gas-phase RhCl(CO)₂ + Si₂H₆ silylation product complex before separation into Rh(SiH₃)(CO)₂ and SiH₃Cl, singlet state by ωB97X-D3(BJ) => d(Si–Cl) for the bond formed by the reaction 2.08 angstrom, Mayer bond index of the Si-Cl bond that the reaction creates 1.08
second transition state in the aqueous cleavage of the Si-Cl bond of SiCl(OH)2-Cl by HF2⁻, 3 further explicit waters, etchant at 1 mol/L, associative path; at this point: Si-Cl breaks by B3LYP-D4/C-PCM => interatomic distance r(Si-Cl) for the bond to the departing group 2.662 angstrom, absolute value of the imaginary frequency 130 cm-1
gaseous SiCl(OH)3⁻, doublet, in loosely held pieces, anion of: chlorotrihydroxysilane by ωB97X-D3(BJ) (remark: the ion is at best metastable) => r(Si-Cl) 3.603 angstrom, shortest Si–O interatomic distance 1.643 angstrom
the product complex of the gas-phase silylation SnCl2 + Si2H6 → Sn(SiH3)Cl + SiH3Cl, singlet by ωB97X-D3(BJ) => d(Si–Cl) for the bond formed by the reaction 2.10 angstrom, Mayer bond index of the Si-Cl bond that the reaction creates 0.96
SiH₂Cl₂ + AlH₃ → SiH₃Cl + AlH₂Cl (gas-phase ligand exchange) by ωB97X-D3(BJ) => length of the reacting Si–Cl bond in the first reactant 2.04 angstrom, Mayer bond order of the reacting Si-Cl bond in the first reactant 1.18, Hirshfeld atomic charge on silicon in reactant 1 0.35 e, Al–H interatomic distance for the bond undergoing reaction in the second reactant 1.59 angstrom, MBO of the reacting Al–H bond in reactant 2 0.95, Hirshfeld charge on Al in the second reactant 0.49 e
the gas-phase protolysis SiHCl3 + CH3OH → SiHCl2OCH3 + HCl by ωB97X-D3(BJ) => length of the reacting Si–Cl bond in the first reactant 2.03 angstrom, Mayer bond order of the reacting Si-Cl bond in the first reactant 1.22, Hirshfeld atomic charge on silicon in reactant 1 0.35 e, H–O interatomic distance for the bond undergoing reaction in the second reactant 0.96 angstrom, MBO of the reacting H–O bond in reactant 2 0.98
gaseous SiCl2I⁻, singlet, anion of: dichloroiodosilyl radical by ωB97X-D3(BJ) => Si–Cl distance (center to ligand) 2.174 angstrom, r(Si-I) 2.600 angstrom, Cl-Si-Cl bond angle 97 deg, angle between the Si–Cl and Si–I bonds 97 deg
transition state for the gas-phase abstraction reaction SiHCl₃ + SiH₃ → SiHCl₂ + SiH₃Cl, on the doublet potential energy surface by ωB97X-D3(BJ) => breaking Si–Cl bond length 2.39 angstrom, Si-Cl Mayer bond order (breaking bond) 0.60, d(Si–Cl) of the forming bond 2.42 angstrom, forming-bond Si-Cl Mayer BO 0.54
the transition state of the gas-phase abstraction SiHCl3 + CH3 → SiHCl2 + CH3Cl, doublet path by ωB97X-D3(BJ) => breaking Si–Cl bond length 2.42 angstrom, Si-Cl Mayer bond order (breaking bond) 0.66, d(C–Cl) of the forming bond 1.95 angstrom, forming-bond C-Cl Mayer BO 0.65
transition state for the gas-phase protolysis reaction SiCl₄ + (CH₃)₃CNH₂ → SiCl₃NHC(CH₃)₃ + HCl, reaction path with spin multiplicity 1 by ωB97X-D3(BJ) => breaking Si–Cl bond length 2.93 angstrom, Si-Cl Mayer bond order (breaking bond) 0.30, breaking H–N bond length 1.09 angstrom, H-N Mayer bond order (breaking bond) 0.72, d(Si–N) of the forming bond 1.83 angstrom, forming-bond Si-N Mayer BO 0.92
gaseous SiCl(NH2)⁻, doublet, anion of: amidochlorosilicon by ωB97X-D3(BJ) => r(Si-Cl) 2.307 angstrom, r(Si-N) 1.798 angstrom, angle between the Si–Cl and Si–N bonds 99 deg
reactant complex of the gas-phase oxidative addition RhCp(CO) + SiH2Cl2 → Rh(SiH2Cl)CpCl(CO), singlet state by ωB97X-D3(BJ) => Si–Cl distance (bond broken in the reaction) 2.08 angstrom, Si-Cl Mayer bond order (bond broken by the reaction) 1.00, d(Rh–Si) for the bond formed by the reaction 3.16 angstrom, Mayer bond index of the Rh-Si bond that the reaction creates 0.10, d(Rh–Cl) for the bond formed by the reaction 2.42 angstrom, Mayer bond index of the Rh-Cl bond that the reaction creates 0.39
activated complex through which SiCl₄ and SiH(CH₃)₃ exchange ligands in the gas phase to form SiHCl₃ and SiCl(CH₃)₃, reaction path with spin multiplicity 1 by ωB97X-D3(BJ) => d(Si–Cl) of the forming bond 2.51 angstrom, forming-bond Si-Cl Mayer BO 0.47
the transition state of the gas-phase reaction SiCl3(CH2CH2CH3) + Si(CH3)(OSiH3)3 → SiCl2(CH3)(CH2CH2CH3) + SiCl(OSiH3)3, singlet path; second reactant: a molecular model of a methyl; surface modeled: a low-k organosilicate by ωB97X-D3(BJ) => d(Si–Cl) of the forming bond 2.60 angstrom, forming-bond Si-Cl Mayer BO 0.43
[SiCl(CH₃)₃···SiH(NH₂)₃]‡ transition state on the gas-phase pathway to SiH(CH₃)₃ + SiCl(NH₂)₃, singlet path; second reactant: a molecular model of a hydride on nitride; surface modeled: silicon nitride by ωB97X-D3(BJ) => d(Si–Cl) of the forming bond 2.75 angstrom, forming-bond Si-Cl Mayer BO 0.27
the transition state of the gas-phase silylation SiH3Cl + SiH4 → Si2H6 + HCl, singlet path by ωB97X-D3(BJ) => breaking Si–Cl bond length 2.63 angstrom, Si-Cl Mayer bond order (breaking bond) 0.43, breaking H–Si bond length 1.74 angstrom, H-Si Mayer bond order (breaking bond) 0.34, Si–Si distance of the bond being formed 2.54 angstrom, Mayer bond order (MBO) of the Si–Si bond being formed 0.56